Within PET-MAD-S 1.6 (machine-learned potential), monoclinic AuAgNa2F4 (Pm) is found to have an atomic volume of 14 Å³/atom.